Calculated properties

PBE0-D3(BJ)//ωB97X-D3(BJ) run on gas-phase dissociation Si(OMe)3(OAc) → Si(OMe)3 + OAc (remark: not checked against measurements) finished: ΔE_diss(0 K) = 5.10 eV
B2GP-PLYP-D3(BJ)//ωB97X-D3(BJ) run on H atom loss from gaseous AsH₂(NCO) to form AsH(NCO) (remark: not checked against measurements) finished: ΔE_diss(0 K) = 2.84 eV
CCSD(T)//ωB97X-D3(BJ) run on Cl atom loss from gaseous SiFClBr₂ to form SiFBr₂ (remark: not checked against measurements) finished: ΔE_diss(0 K) = 4.69 eV
B2GP-PLYP-D3(BJ)//ωB97X-D3(BJ) run on the gas-phase dissociation FeS → Fe + S (remark: not checked against measurements) finished: ΔE_diss(0 K) = 2.85 eV
PBE0-D3(BJ)//ωB97X-D3(BJ) run on O atom loss from gaseous S(O)H to form SH (remark: not checked against measurements) finished: ΔE_diss(0 K) = 4.24 eV
B2GP-PLYP-D3(BJ)//ωB97X-D3(BJ) run on F atom loss from gaseous SnF(NH₂) to form Sn(NH₂) (remark: not checked against measurements) finished: ΔE_diss(0 K) = 5.21 eV
r2SCAN-D4//ωB97X-D3(BJ) run on the gas-phase dissociation TaHCl3 → TaCl3 + H (remark: not checked against measurements; a ground state's spin is unsure) finished: ΔE_diss(0 K) = 2.81 eV
B2GP-PLYP-D3(BJ)//ωB97X-D3(BJ) run on Sb + F dissociation channel of the isolated SbF molecule (remark: not checked against measurements) finished: ΔE_diss(0 K) = 4.12 eV
ωB97M-V//ωB97X-D3(BJ) run on gas-phase dissociation In(OEt)3 → In(OEt)2 + OEt (remark: not checked against measurements; a structure keeps a stray imaginary mode) finished: ΔE_diss(0 K) = 2.91 eV
CCSD(T)//ωB97X-D3(BJ) run on the gas-phase dissociation AsH(OMe) → As(OMe) + H (remark: not checked against measurements) finished: ΔE_diss(0 K) = 2.83 eV
ωB97M-V//ωB97X-D3(BJ) run on gas-phase dissociation Mo(EtCp)(CO)2 → Mo(CO)2 + EtCp (remark: not checked against measurements; a ground state's spin is unsure) finished: ΔE_diss(0 K) = 4.49 eV
r2SCAN-D4//ωB97X-D3(BJ) run on the gas-phase dissociation AlMe(hfac) → AlMe + hfac, hfac: hexafluoroacetylacetonato (remark: not checked against measurements) finished: ΔE_diss(0 K) = 5.49 eV
CCSD(T)//ωB97X-D3(BJ) run on gas-phase dissociation SeMe(NCO) → SeMe + NCO (remark: not checked against measurements) finished: ΔE_diss(0 K) = 2.62 eV
PBE0-D3(BJ)//ωB97X-D3(BJ) run on gas-phase dissociation Si(OH)2(OEt)2 → Si(OH)(OEt)2 + OH (remark: not checked against measurements) finished: ΔE_diss(0 K) = 5.64 eV
CCSD(T)//ωB97X-D3(BJ) run on the gas-phase dissociation MnBr(CO) → Mn(CO) + Br (remark: not checked against measurements; spin-contaminated; a ligand is only loosely held, with no true bond) finished: ΔE_diss(0 K) = 3.25 eV
ωB97M-V//ωB97X-D3(BJ) run on F atom loss from gaseous RhF₅ to form RhF₄ (remark: not checked against measurements) finished: ΔE_diss(0 K) = 1.38 eV
ωB97M-V//ωB97X-D3(BJ) run on gas-phase dissociation Ti(NCO)(OMe)3 → Ti(OMe)3 + NCO (remark: not checked against measurements) finished: ΔE_diss(0 K) = 4.21 eV
PBE0-D3(BJ)//ωB97X-D3(BJ) run on the gas-phase dissociation MoCl3(PMe3)2 → MoCl2(PMe3)2 + Cl (remark: not checked against measurements; a ground state's spin is unsure) finished: ΔE_diss(0 K) = 3.65 eV
CCSD(T)//ωB97X-D3(BJ) run on F atom loss from gaseous ZrFCl₂ to form ZrCl₂ (remark: not checked against measurements) finished: ΔE_diss(0 K) = 6.87 eV
r2SCAN-D4//ωB97X-D3(BJ) run on the gas-phase dissociation Rh(CO)(NH3) → Rh(CO) + NH3 (remark: not checked against measurements) finished: ΔE_diss(0 K) = 1.42 eV
B2GP-PLYP-D3(BJ)//ωB97X-D3(BJ) run on gas-phase dissociation InMe2(NH2) → InMe(NH2) + CH3 (remark: not checked against measurements) finished: ΔE_diss(0 K) = 2.67 eV
ωB97M-V//ωB97X-D3(BJ) run on the gas-phase dissociation SnH(NMe2)2 → Sn(NMe2)2 + H (remark: not checked against measurements) finished: ΔE_diss(0 K) = 1.17 eV
PBE0-D3(BJ)//ωB97X-D3(BJ) run on reaction Co(CO)₃(NO)(g) → Co(CO)₃(g) + NO(g) (remark: not checked against measurements) finished: ΔE_diss(0 K) = 1.83 eV
r2SCAN-D4//ωB97X-D3(BJ) run on the gas-phase dissociation SF4 → SF3 + F (remark: not checked against measurements) finished: ΔE_diss(0 K) = 3.96 eV
B2GP-PLYP-D3(BJ)//ωB97X-D3(BJ) run on gas-phase dissociation GaMeBr2 → GaMeBr + Br (remark: not checked against measurements) finished: ΔE_diss(0 K) = 3.78 eV
B2GP-PLYP-D3(BJ)//ωB97X-D3(BJ) run on Br atom loss from gaseous SeO₂Br to form SeO₂ (remark: not checked against measurements) finished: ΔE_diss(0 K) = 0.04 eV
PBE0-D3(BJ)//ωB97X-D3(BJ) run on reaction W(C₆H₆)(CO)₃(g) → W(C₆H₆)(CO)₂(g) + CO(g) (remark: not checked against measurements) finished: ΔE_diss(0 K) = 2.78 eV
CCSD(T)//ωB97X-D3(BJ) run on reaction HfF₃(OH)(g) → HfF₃(g) + OH(g) (remark: not checked against measurements) finished: ΔE_diss(0 K) = 5.82 eV
r2SCAN-D4//ωB97X-D3(BJ) run on the gas-phase dissociation IrCp(CO)(NCMe) → IrCp(CO) + MeCN, NCMe: acetonitrile (remark: not checked against measurements; a ground state's spin is unsure) finished: ΔE_diss(0 K) = 1.69 eV
PBE0-D3(BJ)//ωB97X-D3(BJ) run on gas-phase dissociation Cu(CNMe) → Cu + CNMe, CNMe: methyl isocyanide (remark: not checked against measurements) finished: ΔE_diss(0 K) = 0.75 eV
ωB97M-V//ωB97X-D3(BJ) run on Cl atom loss from gaseous BClI to form BI (remark: not checked against measurements) finished: ΔE_diss(0 K) = 3.67 eV
PBE0-D3(BJ)//ωB97X-D3(BJ) run on reaction Fe(C₄H₆)(CO)(g) → Fe(C₄H₆)(g) + CO(g), ligand: butadiene (remark: not checked against measurements) finished: ΔE_diss(0 K) = 1.65 eV